Calculated properties

Within optB86b-vdW, a 5-layer stack of BN in Ab Bc Cb Ac Ca stacking (site letters run upward through the stack, cations lowercase and anions uppercase) (remark: not checked against measurements) is found to have a difference in mean electrostatic potential at the atomic sites (layer 2 minus layer 1, counted from the bottom) of 161.0 mV, a difference in mean electrostatic potential at the atomic sites (layer 3 minus layer 2, counted from the bottom) of 1.1 mV, a difference in mean electrostatic potential at the atomic sites (layer 4 minus layer 3, counted from the bottom) of -141.7 mV and a difference in mean electrostatic potential at the atomic sites (layer 5 minus layer 4, counted from the bottom) of -25.9 mV.
Within PBE0-D3(BJ), gaseous PHMe2 is found to have a central-atom-to-ligand P-H distance of 1.421 Å, a central-atom-to-ligand P-C distance of 1.844 Å, an intrinsic atomic orbital charge on the central P of 0.37 e and a q(P) of the central atom from Bader analysis of 1.52 e.
Within binary-encounter-Bethe (BEB) theory on Hartree-Fock orbitals with an ωB97M-V threshold, gaseous NH (name: imidogen) (remark: not checked against measurements) is found to have a σ_ion (total, electron impact, 15 eV) of 0.0466 Å², a σ_ion (total, electron impact, 20 eV) of 0.454 Å², a σ_ion (total, electron impact, 30 eV) of 1.10 Å², a σ_ion (total, electron impact, 50 eV) of 1.74 Å², a σ_ion (total, electron impact, 70 eV) of 1.94 Å² and a σ_ion (total, electron impact, 100 eV) of 1.97 Å².
Within PBE0-D3(BJ)//ωB97X-D3(BJ), the EI fragmentation of gaseous Te(CF3) to Te⁺ (Te(CF3) + e⁻ → Te⁺ + CF3 + 2e⁻) (remark: not checked against measurements) is found to have a thermochemical reaction threshold ΔE(0 K) of 11.10 eV.
Within ωB97X-D3(BJ), gaseous Hf(SiMe3)Cl3 (name: trichloro(trimethylsilyl)hafnium) is found to have a d(Hf–Si) of 2.676 Å, a centre-to-ligand Hf–Cl distance of 2.325 Å, a Cl–Hf–Cl angle of 116 degrees, a narrowest Cl–Hf–Si angle of 101 degrees and a maximum Cl-Hf-Si angle of 102 degrees.
Within DD-r²SCAN, Ir incorporated on the Hf sublattice (Ir(Hf)) in monoclinic HfO2 (M_tot = 1 μ_B at q = 0, M_tot = 0 μ_B at q = -1) (remark: such values missed their lab check) is found to have a relaxation energy in charge state 0, from the equilibrium geometry of charge state -1 of 0.87 eV, a S (q = 0, from the q = -1 geometry) of 18, an accepting-mode phonon energy ħΩ for charge state 0, along the 0/-1 configuration coordinate of 41 meV, a relaxation energy in charge state -1, from the equilibrium geometry of charge state 0 of 0.90 eV, a S (q = -1, from the q = 0 geometry) of 19 and an accepting-mode phonon energy ħΩ for charge state -1, along the 0/-1 configuration coordinate of 40 meV.
Within transition-state theory on HSE06-D3(BJ)//r²SCAN+rVV10, methylsilane adsorbed on methylated a-SiO2 (SiOCH model) with 2.8 Si-CH3 and 1.4 OH per nm² (1.45 nm² slab cell, gas phase at 10 Pa) (remark: not checked against measurements; one patch of a glass that a learned potential made; the slab may have a lower form) is found to have a log10 of the equilibrium fractional coverage by the intact molecule at 250 °C, ignoring reactions of -6.5.
the gas-phase dissociative electron attachment e⁻ + AlMe3(NHMe2) → AlMe2(NHMe2) + CH3⁻ was studied in PBE0-D3(BJ)//ωB97X-D3(BJ) (remark: not checked against measurements), where its thermochemical reaction threshold ΔE(0 K) equals 3.59 eV.